First-principles data

Formula & Space group & Case & Functional & Remark & Result \\
\hline
Sc$_3$S$_4$ & No. 65 & - & r2SCAN & - & net magnetic moment μ 0.00 Bohr magnetons per atom \\
CaYH$_4$ & No. 123 & (201) facet & r2SCAN & - & surface formation energy 0.77 J/m² \\
Sc$_4$Ni$_2$In$_3$Si & No. 51 & - & r2SCAN & - & ΔE$_f$ -0.57 eV per atom \\
CdGaMoO$_4$ & No. 160 & - & r²SCAN+U & the magnetic order is undecided & maximum local magnetic moment 1.85 Bohr magnetons; magnetisation μ$_{0M}$ 0.40 T; energy gain of the FM state over the most stable alternative spin configuration -0.1 meV per magnetic atom \\
CaV6Tc4O24 & R-3 & - & HSE06 & - & volume per atom 15.3 A^3/atom \\
NiSc$_2$SbO$_6$ & No. 1 & - & r²SCAN+U+rVV10 & - & E$_{compound}$ − E$_{competing}$ phases 48 meV per atom \\
Pd$_3$C$_2$ & No. 157 & - & r2SCAN & - & volume per atom 13.3 A^3/atom \\
YCoHfN3 & Pnma & - & r2SCAN & - & volume per atom 12.3 A^3/atom \\
Mg$_3$NiSb & No. 62 & - & r²SCAN+rVV10 & - & volume per atom 20.0 A^3/atom \\
Ti$_3$TaC & No. 12 & - & r2SCAN & - & compression modulus 162 GPa \\
Nb$_4$Fe$_5$Sb$_4$ & No. 215 & (221) facet & r2SCAN & - & surface formation energy 1.71 J/m² \\
HfMn$_3$Co$_3$Ni & No. 166 & (10$\bar{1}$1) facet & r2SCAN & - & surface formation energy 2.33 J/m² \\
TiTc3O12 & Im-3m & - & r2SCAN & - & ΔE$_f$ -1.64 eV per atom \\
NaFeCr4S8 & F-43m & (100) surface & r2SCAN & - & surface formation energy 0.49 J/m² \\
BiAuHfTe$_4$ & No. 8 & no spin & r²SCAN+rVV10 & - & ΔE$_f$ -0.46 eV per atom \\
AlB8 & C2/m & - & r2SCAN & - & ΔE$_f$ -0.02 eV per atom \\
VMnC & No. 33 & - & r2SCAN & - & ΔE$_f$ -0.29 eV per atom \\
CoSnNbO6 & P321 & - & r²SCAN+U+rVV10 & - & density 6.40 g cm⁻³ \\
ZnInSbTe & P3m1 & - & r²SCAN+rVV10 & - & ΔE$_f$ -0.25 eV per atom \\
AlTiS$_3$ & No. 70 & - & r²SCAN+rVV10 & - & maximum local magnetic moment 0.67 Bohr magnetons; magnetisation μ$_{0M}$ 0.00 T; abs(P(E$_F$)) 0.00 %; energy gain of the FM state over the most stable alternative spin configuration -4 meV per magnetic atom \\
Bi$_3$GaTe$_6$ & No. 8 & - & r²SCAN+rVV10 & - & ΔE$_f$ -0.27 eV per atom \\
Co$_2$CuGe$_3$ & No. 62 & - & r2SCAN & - & volume per atom 13.4 A^3/atom \\
RhZrTe$_4$ & No. 12 & - & r²SCAN+rVV10 & - & volume per atom 27.4 A^3/atom \\
Co$_2$ZrSe$_3$ & No. 166 & - & r²SCAN+rVV10 & - & volume per atom 19.9 A^3/atom \\